compound	space group	case	functional	remark	result
AlN(0001) with 0.75 F per top-layer Al atom	-	surface Al atom (bonded to 3 N and F; 1.8 Å below the adsorbate-free surface's top heavy atom) beside intact adsorbed WF6, coverage = 1.00/nm2	r2SCAN ΔSCF on r2SCAN+rVV10 geometries	its lab check passed, but had no case like this; the slab has an unscreened polarization field; the slab's own field lowers the top's lines by roughly 0.55 eV against the substrate's; a bond of the surface opens	E_B(Al 2p3/2) − E_B(substrate Al 2p3/2) 0.89 eV; initial-state contribution to the Al 2p3/2 core-level shift relative to the substrate peak 0.61 eV
reaction RhCp(CO)2* → RhCp(CO)* + CO* on Rh(100)	-	-	harmonic transition-state theory on RPBE//rev-vdW-DF2	-	reactive sticking coefficient at 300 °C (log10) 0.0
antipolar orthorhombic (Pbca) ZrO2 with Mg on 6.25% of the cation sites and Ta on 12.5% of the cation sites	-	stress-free, one quasi-random Zr26Ta4Mg2O64 cell	DFT (PBEsol)	not checked against measurements	energy difference from the polar Pca2_1 phase, E − E(Pca2_1) -5.8 meV per formula unit
aqueous cleavage of the Si-P bond of SiF3-PH2 (a cluster model of phosphorus-doped silicon) by F⁻	-	3 additional explicit water molecules, 1 M etchant, associative mechanism	DLPNO-CCSD(T)/CBS//B3LYP-D4 plus ωB97M-V/SMD solvation	this method missed its lab check	ΔG‡(25 °C, largest rise from reactants or any earlier minimum) 72.7 kJ mol⁻¹; common logarithm of the transition-state theory (TST) rate per bond per second in 1 molar etchant at 25 °C 0.1
[Cr(NH2OH)2(H2O)4]³⁺ complex in water	-	octahedral, quartet, ligand bound by 2 O on N, protonated at amine N ×2; ligand, in any protonation state: hydroxylamine	ωB97M-V/SMD//B3LYP-D4 with 12 explicit outer waters	-	net intrinsic atomic orbital charge of the outer-sphere water molecules 0.70 e
monoclinic ZrO2	-	vacancy–Al complex (V_O–Al_Zr), charge 0, spin 1/2, on the O site with 3 Zr at a mean 2.09 Å, about C1 symmetry, nucleus: Zr with 6 O at 2.04 to 2.26 Å, with the most spin	r2SCAN on HSE06 geometries	not checked against measurements	quadrupole interaction constant eQV_zz/h for zirconium-91 -51.3 MHz
reaction SiH2Cl2* → SiH2Cl* + Cl* on Si-terminated IrSi(011) (axes b < a < c) precovered with 2.5 CH2CHCH2 per nm²	-	supercell area of 1.57 nm²	RPBE//rev-vdW-DF2	not checked against measurements	ΔE_r (each adsorbed species calculated separately) -0.92 eV
α-Al2O3 (0001) (hydroxylated, bridging OH: 15.3 nm⁻²)	-	C atom (in C4H10AlO2; bonded to 3 H and O) of the adsorbed product of the step O-AlMe(OiPr)* + H2O2 → O-Al(OMe)(OiPr)* + H2O (earlier: AlMe2(OiPr) monomer binds at O-H and loses Me as CH4), coverage = 0.73/nm2	PBEsol ΔSCF on r2SCAN+rVV10 geometries	its lab check passed, but had no case like this; the product may have lower forms	E_B(C 1s) (adsorbate-free surface E_vac = 0, calibrated to one experimental line) 290.17 eV
monoclinic HfO2(001) on amorphous SiO2	-	O atom (bonded to 1 Si at 1.59 Å and 1 Hf at 1.99 Å with an angle of 141°; 4.6 Å from the defect's centre; 1.3 Å into the amorphous SiO2 from the interface) at an O vacancy (charge -1; spin moment 1 μB; 0.6 Å into the amorphous SiO2 from the interface) in a stack	HSE06 ΔSCF	atoms' shifts narrowly missed their lab check; one small model of the interface; the mean of any spin-split line	change in the same atom's O 1s binding energy on introducing the defect -0.36 eV
a-Na2Si2O5	-	one H2O molecule, at one cell's bottleneck, in a ring of 1 Na, 6 Si and 7 O atoms, centred 1.18 Å from the nearest atom of the undisturbed glass, closest contact H to O 1.43 Å, at the transition state	r2SCAN+rVV10	a learned potential made the glass; bonds of the glass change; for the intact gas, which may also react with the glass; one of the path's saddles is unconfirmed, so the barrier may be too low; a lower path may be missing	harmonic wavenumber ν̃ of the 7th highest guest mode in a rigid glass matrix 410 1/cm; harmonic wavenumber ν̃ of the 8th highest guest mode in a rigid glass matrix 300 1/cm
alpha-quartz SiO2	P3221	S on O's site next to interstitial Na, charge 0, spin 1/2, about C1 symmetry, nucleus: Na with 5 O at 2.17 to 2.59 Å and 1 S at 2.69 Å, part of the defect, 2.85 Å from the atom with the most spin	DD-PBE0 on HSE06 geometries	the isotropic part lacks core polarization	isotropic hyperfine constant A_iso of ²³Na 3.22 MHz; ²³Na dipolar hyperfine coupling T (A∥ = a_iso + 2T) 0.38 MHz
CCHCC(O)CH2CH2CC* dissociation into CH2C(O)CCHC* and CH2CC* on Ir(100)	-	-	RPBE//rev-vdW-DF2	not checked against measurements	ΔE_r (each adsorbed species calculated separately) -0.14 eV
amorphous In-Ga-Zn-O (In:Ga:Zn = 1:3:6)	-	Zn atom (bonded to 4 O; 3.70 Å from the defect) at interstitial H (charge -1; as H on metal; nearest metals Zn at 1.6 Å, Zn at 1.7 Å, Zn at 2.8 Å, Zn at 2.8 Å and Ga at 2.9 Å)	LAK on r2SCAN geometries	such values missed their lab check; a learned potential made the glass; usually not the lowest form at this charge; includes a lasting rearrangement of the glass	⁶⁷Zn NQCC (C_Q) -14.3 MHz
H interstitial defect near the HfO2–GaN(0001) interface	-	depth 2.4 Å in GaN from interface 2 (N-polar (000-1) GaN/HfO2), q = +1: bonded to 1 N, q = -1: bonded to 3 Ga	HISS	one site in one model; its depth differs with its charge; the same calculation in HSE06 missed its lab check	thermodynamic charge transition level ε(+1/-1) referenced to the GaN valence band maximum 3.99 eV
reaction Cu(hfac)(cod)* + O* → Cu(cod)* + CF3C(O)2CHC(CF3)O* on Cu(111)	-	cod: 1,5-cyclooctadiene, hfac: hexafluoroacetylacetonate	r2SCAN+rVV10//rev-vdW-DF2	this method puts whole depositions too far uphill	ΔE_r (each adsorbed species calculated separately) -0.55 eV
Ga vacancy near the interface between Al2O3 and As-terminated In0.5Ga0.5As(001)	-	d = 2.4 Å from interface 1 on the In0.5Ga0.5As side, upper In0.5Ga0.5As (001) face with As termination contacting Al2O3, 4×As coordination	HISS	one site in one model; one charge is only metastable; includes a wider rearrangement of the stack; not converged with the cell's size; a lower state of another sort isn't counted; the same calculation in HSE06 missed its lab check	thermodynamic charge transition level ε(0/-1) referenced to the In0.5Ga0.5As valence band maximum -0.45 eV
GaN	-	Sc–As complex (Sc_Ga–As_N), charge +2, spin 1, about Cs symmetry, nucleus: As with 3 Ga at 2.39 to 2.41 Å and 1 Sc at 2.52 Å, part of the defect and with the most spin	HSE06 hybrid DFT	the isotropic part lacks core polarization; in a test radical the isotropic part was over 25% off the all-electron value	principal HFCC A(⁷⁵As), smallest in magnitude 42.1 MHz; ⁷⁵As A-tensor principal value (second largest in magnitude) 42.9 MHz; ⁷⁵As hyperfine principal component A_zz (largest in magnitude) -217 MHz
pristine (-111) facet of m-HfO2	-	N atom (bonded to H, N and C) of intact adsorbed benzotriazole, coverage = 0.76/nm2	r2SCAN+rVV10	at best metastable, as a reacted form is lower	nitrogen–hydrogen bond length 1.01 Å; d(N–N) 1.32 Å; nitrogen–carbon bond length 1.36 Å; height h above the top non-H atom of the adsorbate-free slab 1.8 Å
bare β-Ga2O3(010)	-	reaction Ga* + 3 HCl(g) + 2 PEt3(g) → Ga vacancy holding 3 H + GaCl3(PEt3)2(g) at a top Ga atom (originally bonded to 3 O), 1.37 nm² cell	rev-vdW-DF2//r2SCAN+rVV10	not checked against measurements; the surface is metastable, as it has a lower form	overall reaction energy per atom removed -5.89 eV
a parallel bilayer of CdI2-type ZnI2 in AbC BcA stacking	-	sites lettered from the bottom, anions in capitals	DFT-LDA	not checked against measurements	calculated energy gap 1.58 eV
β-Si3N4(0001) with 6.0 Si-H and 6.0 NH per nm²	-	O atom (bonded to Si of the surface; accepting an H bond from N) of reacted O3 (split into OH (with H from the slab, on Si), O (on Si) and O (on N)), coverage 0.67 per nm²	r2SCAN+rVV10	other products may be lower	adsorbate–substrate bond distance d(O–Si) 1.61 Å; H···A distance as acceptor A in N–H···A 2.07 Å; height h above the top non-H atom of the adsorbate-free slab 1.2 Å
interstitial phosphorus just below the platinum (111) surface	-	2.1 P atoms/nm², lowest-energy site within 2.15 Å below the surface	r2SCAN+rVV10 on rescaled rev-vdW-DF2 geometries	the same calculation in rev-vdW-DF2 missed its lab check on pure metals	ΔE_abs for PH3(g) → P(abs) + 3/2 H2(g) (negative if exothermic) -1.48 eV; energy with respect to surface-adsorbed P 1.01 eV
single Ti adatom on graphene under 1.5% of biaxial tension	-	-	r2SCAN+rVV10	-	nearest-neighbor C distance at the lowest-energy site 2.35 Å; height h at the preferred adsorption site, above the top atom of the clean surface 1.83 Å; Bader charge at the most stable site 0.91 e; absolute Hirshfeld spin moment of the adatom at its most stable site 2.53 μ_B
reaction ZrCl3(NCO)(g) → ZrCl2(NCO)(g) + Cl(g)	-	-	CCSD(T)//ωB97X-D3(BJ)	not checked against measurements	dissociation energy at 0 K 4.94 eV
MgO	Fm-3m	F on O's site next to Sc on Mg's site, charge 0, spin 1, about Cs symmetry, nucleus: Sc with 5 O at 2.19 to 2.26 Å and 1 F at 2.34 Å, part of the defect and with the most spin	PBEsol on HSE06 geometries	transition-metal guests' couplings missed their lab check; the ground state is unsure; not a gapped ground state in this method; the orbital term is left out, and may be large	⁴⁵Sc isotropic hfc constant 76.6 MHz; ⁴⁵Sc dipolar hyperfine coupling constant T (A_∥ = a_iso + 2T) -12.4 MHz
(Be, Sb) co-doped anatase TiO2 (1 Be_Ti + 2 Sb_Ti in 16 f.u.)	-	stress-free P1 structure, lowest-energy arrangement identified, parent anatase axes, a ≤ b	DFT (PBEsol)	the same calculation in PBEsol on the r2SCAN+rVV10 structure missed its lab check	electronic dielectric constant along a 6.03; bb component of the electronic dielectric tensor 5.97; optical dielectric constant along the c axis 5.71
bare molybdenum (110) substrate	-	band of the skeletal bend at N bonded to two C and two Mo (mixed with the Mo-N stretch of N bonded to two C and two Mo; the lower in wavenumber of 2 such; one mode per cell) at the reacting site after the step NMe2* → MeN=CH2* + H* (earlier: NMe2 is adsorbed alone), 1.1 nm² surface cell	rev-vdW-DF2	such values missed their lab check in r2SCAN+rVV10; the product may have lower forms	harmonic frequency ω 379 1/cm
bilayer of BiTeI (Te-Bi-I from the bottom) on BiTeI (I-Bi-Te from the bottom) in AcB CbA stacking	-	site letters run upward through the stack, cations lowercase and anions uppercase	optB86b-vdW	not checked against measurements	wavenumber of the rigid-layer shear mode 10.7 1/cm; interlayer breathing frequency ω_LB in the rigid-layer model 22.3 1/cm
amorphous InGaZnO4 with 6.9 OH/nm²	-	band of the O-H stretch of OH bonded to two Zn (one mode per cell) at the reacting site before the step O-H* + O-ZnEt* → (O)2Zn* + C2H6 (earlier: ZnEt2 binds at O-H and loses Et as C2H6), 1.2 nm² surface cell	rev-vdW-DF2	one small patch, and a learned potential made the glass	mean internuclear distance r of the bonds taking part in the stretch 0.982 Å
amorphous In-Ga-O with In:Ga = 1:5	-	Ga atom (bonded to 5 O; 3.74 Å from the defect) at interstitial H (charge -1; as H on metal; nearest metals Ga at 1.7 Å, In at 1.8 Å, Ga at 2.3 Å, In at 2.8 Å and Ga at 3.6 Å)	HSE06 on r2SCAN geometries	such values missed their lab check; a learned potential made the glass; usually not the lowest form at this charge	nuclear quadrupole coupling constant C_Q of ⁷¹Ga 20.1 MHz
InAl3P4	P-43m	Ir substitutional on In, atomically ordered alloy	HSE06 hybrid DFT	spin-orbit coupling matters here, and is left out; less sure for a partly filled d or f shell; a charge may not be stable; the host's gap may be too narrow	double acceptor level (−/2−) above E_v 2.39 eV; double acceptor level (−/2−) below E_c 0.01 eV
gas-phase reaction of CuCl with GeH3 to give atomic copper and GeH3Cl	-	-	transition-state theory with Eckart tunneling on r2SCAN-D4//ωB97X-D3(BJ)	not checked against measurements; overstated, as the saddle lies below the reactants	log10 of the high-pressure-limit rate constant (cm³ molecule⁻¹ s⁻¹) at 100 °C -9.5; log10 of the high-pressure-limit rate constant (cm³ molecule⁻¹ s⁻¹) at 200 °C -9.4; log10 of the high-pressure-limit rate constant (cm³ molecule⁻¹ s⁻¹) at 300 °C -9.4; log10 of the high-pressure-limit rate constant (cm³ molecule⁻¹ s⁻¹) at 400 °C -9.4